crystal  symmetry  case  functional  remark  substitution energy [eV]
Ag2BiO3  Pnn2  P substituting for O (site 1 of 3), 1 in 12  HSE06  doubtful: it includes the strain energy of another functional's geometry  2.6
m-LaNbO4  -  Ge-for-Nb substitution, 1 in 4  PBEsol  -  5.9
BaMg2AgGe  I4mm  Si-for-Ge substitution, 1 in 5  PBEsol  -  0.4
Ba4Rh2Ag  I-42d  In-for-Ag substitution, 1 in 4  MACE-MPA-0 (machine-learned potential)  -  0.3
Cu3Au-type MnNi3  -  W-for-Ni substitution, 1 in 24  PET-OMat-S (machine-learned potential)  -  0.7
tetragonal SrHfO3  I4/mcm  Cu-for-Hf substitution, 1 in 6  PBEsol  doubtful  10.8
TlOCl  -  Br-for-Cl substitution in a sheet, 1 in 8  HSE06  -  0.2
L12 NbRu3  Pm-3m  Pd-for-Ru substitution, 1 in 24  SevenNet-0 (machine-learned potential)  -  -0.3
CdHg6SeTe6  Imm2  In substituting for Hg (site 1 of 3), 1 in 12  HSE06  doubtful: it includes the strain energy of another functional's geometry  0.1
rhombohedral BaBiO3  R-3  Ge substituting for Bi (site 2 of 2), 1 in 6  vdW-DF-C09  doubtful: it includes the strain energy of another functional's geometry  -1.4
Ba3SmInS6  R-3c  Hg-for-In substitution, 1 in 4  PBEsol  -  2.2
Rh2PdAl3  P4/mmm  Au-for-Pd substitution, 1 in 4  PBEsol  -  1.1
ZrTiSn2S8  P2/m  Cl-for-S substitution (next to 2 Sn and 1 Ti), 1 in 16  vdW-DF  doubtful: it includes the strain energy of another functional's geometry  -1.3
Be3ZnSe4  P-43m  I substituting for Se, 1 in 32  MS0  doubtful: it includes the strain energy of another functional's geometry  3.3
Sc2InN3  P2/m  Ga-for-In substitution, 1 in 4  PBEsol  -  -0.5
Cu3NbS2Te2  Cmm2  O-for-S substitution, 1 in 8  HSE06  -  -0.8
Na2PdS2  Cmc21  O substituting for S (5-fold site), 1 in 20  r²SCAN  -  0.1
MgRu2Ge2  P4/mbm  Fe-for-Ru substitution, 1 in 12  SevenNet-0 (machine-learned potential)  -  0.5
Sr3Sn2O7  Cmcm  Br-for-O substitution (site 1 of 4), 1 in 28  r²SCAN+rVV10  -  5.2
Si7C4Ge3  P1  N-for-C substitution (site 1 of 4), 1 in 8  r²SCAN  doubtful: it includes the strain energy of another functional's geometry  -0.2
Pd5In2Ge  Pbam  Zn substituting for In, 1 in 8  r²SCAN+SOC  doubtful: it includes the strain energy of another functional's geometry  0.1
PbHg3Te4  P-43m  In-for-Pb substitution, 1 in 4  SG4  doubtful  -0.5
Ag2HgBr2I2  C2  Cu substituting for Ag (site 1 of 2), 1 in 10  PET-OMAD-S (machine-learned potential)  -  0.1
MgCd5Te6  P-4m2  Sb substituting for Te (site 1 of 3), 1 in 12  optB88-vdW  doubtful: it includes the strain energy of another functional's geometry  1.5